ωB97M-V//r2SCAN+rVV10 gives the reaction SiH4(g) + H* → SiH3* + H2(g) (exchange with a surface group; the molecule's Si atom gives one of its own H atoms to the leaving group, and takes the surface's) at a surface C atom at a step's edge on H-covered (0001) surface of the 4H polytype of SiC, with bilayer steps (A = 2.62 nm² per surface cell) (remark: not checked against measurements) an adsorption energy before reaction (negative if bound) of -0.25 eV, a reaction energy (from the separated reactants to the separated products) of 0.33 eV, a reaction energy (from the separated reactants to the adsorbed products, before desorption) of 0.29 eV and a desorption energy of the gaseous product of 0.03 eV.

r2SCAN+rVV10 predicts that the reaction Si-H* + AlMe3 → Si-AlMe2* + CH4 (ligand exchange on a hydrogen-ended surface) on Si₀.₅Ge₀.₅(100)(2×1)-H with all dimer atoms singly H-terminated (A = 1.22 nm² per surface cell) (remark: not checked against measurements; one random arrangement of the alloy) has an adsorption energy before reaction (negative if bound) of -0.52 eV, a reaction energy (from the separated reactants to the separated products) of -0.70 eV, a reaction energy (from the separated reactants to the adsorbed products, before desorption) of -0.91 eV and a desorption energy of the gaseous product of 0.21 eV.

RPBE//r2SCAN+rVV10 gives the etch step F2(g) → F (on a further Ge and a further Ge) + F (on the site's neighbour Ge), with the surface's Ge-Ge parted (the first reaction of F2 near the Ge-Ge dimer bond of (*Ge)2(*GeF)GeF) on (2×1)-reconstructed Ge(100) surface with each dimer atom capped by a single F (simulation cell of 1.28 nm²) (remark: not checked against measurements) an adsorption energy before reaction (negative if bound) of 0.20 eV and a reaction energy (from the separated reactants to the product) of -4.76 eV.

RPBE//r2SCAN+rVV10 gives the etch step (*Si)3Si(NH2) + HF(g) → (*Si)2SiF(NH2) + *SiH (HF breaking the Si-Si back bond) on Si(111), with one H on each top Si atom (1.15 nm² cell) (remark: not checked against measurements) an adsorption energy before reaction (negative if bound) of -0.30 eV and a reaction energy (from the separated reactants to the product) of 0.13 eV.

rev-vdW-DF2//r2SCAN+rVV10 predicts that the etch step (*O)3Si(CH3) + HF(g) → (*O)2SiF(CH3) + *OH (HF breaking the Si-O back bond) on amorphous SiO₂ surface bearing 4.1 Si-CH₃ groups per square nanometer (at the Si atom initially coordinated to three O at 1.61, 1.64 and 1.66 Å and one C at 1.84 Å, breaking the 1.66 Å bond, 1.45 nm² supercell) (remark: not checked against measurements; one patch of a glass that a learned potential made; one site of one small amorphous model) has an adsorption energy before reaction (negative if bound) of -0.41 eV and a reaction energy (from the separated reactants to the product, at the best site found) of -1.82 eV.

rev-vdW-DF2//r2SCAN+rVV10 predicts that the reaction O-H* + MoO2Cl2 → O-MoO2Cl* + HCl (first ligand exchange) on hydroxylated anatase TiO2(001), with 4.7 terminal OH per nm² (1.28 nm² cell) (remark: not checked against measurements; a more strongly bound state lies off this path) has an adsorption energy before reaction (negative if bound) of -0.75 eV.

r2SCAN+rVV10 predicts that the reaction MoCl5 → MoCl4* + Cl* (dissociative adsorption) on uncovered Ru(0001) surface (A = 1.01 nm² per surface cell) (remark: not checked against measurements) has an adsorption energy before reaction (negative if bound) of -5.96 eV and a reaction energy (from the separated reactants to the product, at the best site found) of -6.79 eV.

ωB97M-V//r2SCAN+rVV10 gives the reaction O-H* + Hf(OtBu)4 → O-Hf(OtBu)3* + tBuOH (first ligand exchange) on hydroxyl-terminated α-Al₂O₃(0001), 15.3 bridging OH per nm² (A = 1.37 nm² per surface cell) (remark: not checked against measurements) an adsorption energy before reaction (negative if bound) of -2.02 eV, a reaction energy (from the separated reactants to the separated products) of -1.65 eV, a reaction energy (from the separated reactants to the separated products, at the best site found) of -2.13 eV, a reaction energy (from the separated reactants to the adsorbed products, before desorption) of -2.20 eV and a desorption energy of the gaseous product of 0.54 eV.

ωB97M-V//r2SCAN+rVV10 gives the ligand transfer F* + AlCl(CH3)2 → CH3* + AlFCl(CH3), which hands CH3 to a top Zr atom (originally bonded to 5 F and 3 O) on fluorinated (1̄11) surface of monoclinic ZrO₂ with 18.0 F atoms per nm² (surface area of 1.33 nm² per cell) (remark: not checked against measurements; the starting site has a lower form; the surface is metastable, as it has a lower form) an adsorption energy before reaction (negative if bound) of -1.49 eV, a reaction energy (from the separated reactants to the separated products) of 0.36 eV, a reaction energy (from the separated reactants to the adsorbed products, before desorption) of -1.17 eV and a desorption energy of the gaseous product of 1.53 eV.

rev-vdW-DF2//r2SCAN+rVV10 gives the reaction Ru(dmbd)(CO)3 → Ru(dmbd)(CO)2* + CO (neutral ligand's displacement; dmbd = 2,3-dimethylbutadiene) on β-Si₃N₄(0001) surface with 6.0 NH₂/nm² and 6.0 NH/nm² (A = 1.50 nm² per surface cell) (remark: not checked against measurements) an adsorption energy before reaction (negative if bound) of -0.49 eV, a reaction energy (from the separated reactants to the separated products) of 0.56 eV, a reaction energy (from the separated reactants to the adsorbed products, before desorption) of 0.45 eV and a desorption energy of the gaseous product of 0.12 eV.

rev-vdW-DF2//r2SCAN+rVV10 gives the etch step Cl2(g) → Cl (on 1 Hf and 1 O) + Cl (on 2 Hf) (Cl2 breaking its Cl-Cl bond) on bare monoclinic HfO2(001) (1.06 nm² cell) (remark: not checked against measurements; the surface is metastable, as it has a lower form) an adsorption energy before reaction (negative if bound) of -0.70 eV and a reaction energy (from the separated reactants to the product) of -1.51 eV.

rev-vdW-DF2//r2SCAN+rVV10 gives the reaction N-AlCl2* + H → N-AlCl* + HCl (ligand's removal by a hydrogen atom; following N-H* + AlCl3 → N-AlCl2* + HCl; the grafted Al is bonded to one N and two NH2 of the surface) on AlN(101̄0) with Al-NH₂ and N-H surface groups, one on each top Al and N atom (A = 0.93 nm² per surface cell) (remark: not checked against measurements) an adsorption energy before reaction (negative if bound) of -0.14 eV, a reaction energy (from the separated reactants to the separated products) of 0.59 eV, a reaction energy (from the separated reactants to the adsorbed products, before desorption) of 0.42 eV and a desorption energy of the gaseous product of 0.18 eV.

ωB97M-V//r2SCAN+rVV10 predicts that the reaction Ga(CH3)3(g) → Ga(CH3)2* + CH3* (dissociative adsorption; Ga(CH3)2 goes to the N atom and CH3 to the Ga atom) at two bonded surface atoms (bare Ga and bare N) on clean GaN (101̄0) facet (A = 1.32 nm² per surface cell) (remark: not checked against measurements) has an adsorption energy before reaction (negative if bound) of -1.75 eV and a reaction energy (from the separated reactants to the product) of -2.65 eV.

r2SCAN+rVV10 gives the reaction SiH2Cl2(g) → SiHCl2* + H* (dissociative adsorption; SiHCl2 goes to the Sn atom and H to the Ge atom) at neighbouring atoms of two dimers in one row (bare Ge and bare Sn) on clean Ge(001)-2×1 (2.56 nm² cell) (remark: not checked against measurements) an adsorption energy before reaction (negative if bound) of -0.38 eV and a reaction energy (from the separated reactants to the product) of -1.03 eV.

r2SCAN+rVV10 gives the reaction N2H4 → NHNH2* + H* (dissociative adsorption) on Mo(110), with half a layer of O in threefold hollows (2×1) (1.12 nm² cell) (remark: not checked against measurements) an adsorption energy before reaction (negative if bound) of -1.72 eV, a reaction energy (from the separated reactants to the product) of -1.85 eV and a reaction energy (from the separated reactants to the product, at the best site found) of -2.62 eV.

rev-vdW-DF2//r2SCAN+rVV10 predicts that the reaction SiH4(g) → SiH3* + H* (dissociative adsorption) at the two atoms of one dimer (bare As and bare As) on clean GaAs(001) β2(2×4) (top dimer, 2.55 nm² surface cell) (remark: not checked against measurements) has an adsorption energy before reaction (negative if bound) of -0.28 eV and a reaction energy (from the separated reactants to the product) of 0.46 eV.

r2SCAN+rVV10 predicts that the reaction GeH4(g) → GeH3* + H* (dissociative adsorption) at the two atoms of one dimer (bare Si and bare Si) on clean silicon (001) 2×1 surface with one arsenic atom in the nearest like top-layer site not bonded to the site (A = 2.36 nm² per surface cell) (remark: not checked against measurements) has an adsorption energy before reaction (negative if bound) of -0.40 eV and a reaction energy (from the separated reactants to the product) of -2.45 eV.